{"compound": "Fe2Pd6CuAg", "space_group": "#8", "method": "WC", "electronic DOS in a window of about ±0.2 eV centered on the Fermi energy [states/eV per atom]": 0.696, "spin polarization P close to the Fermi level [%]": -44.86, "highest spin moment of any atom [μB]": 2.999}
{"compound": "Fe3Co", "space_group": "#71", "system": "under biaxial strain of +3% in the (010) plane", "method": "BEEF-vdW", "electronic DOS in a window of about ±0.2 eV centered on the Fermi energy [states/eV per atom]": 0.492, "average Fermi velocity [10⁵ m/s]": 4.491, "spin polarization P close to the Fermi level [%]": -34.75, "highest spin moment of any atom [μB]": 2.710}
{"compound": "V2Pt3", "space_group": "I4/mmm", "method": "BEEF-vdW", "electronic DOS in a window of about ±0.2 eV centered on the Fermi energy [states/eV per atom]": 0.751}
{"compound": "Pt2FePd", "space_group": "Imm2", "system": "on the lattice of Pt2FeCo", "method": "DFT (PBEsol)", "electronic DOS in a window of about ±0.2 eV centered on the Fermi energy [states/eV per atom]": 1.080, "average Fermi velocity [10⁵ m/s]": 3.253, "spin polarization P close to the Fermi level [%]": -13.43, "highest spin moment of any atom [μB]": 2.950}